Task: estimate the rev-vdW-DF2 result for B2 adsorbed on Al-terminated Al3Ti(110).
Answer: shortest adsorbate-to-substrate B–Al bond distance 2.10 Å, shortest adsorbate-to-substrate B–Ti bond distance 2.32 Å and adsorbate B–B bond length 1.65 Å